crystal	case	functional	shortest interfacial C-Ta bond, adsorbate C to substrate Ta [Å]
clean TaC(100) with adsorbed CO	coverage 0.78 × 10¹⁴ cm⁻², molecular state	rev-vdW-DF2	2.15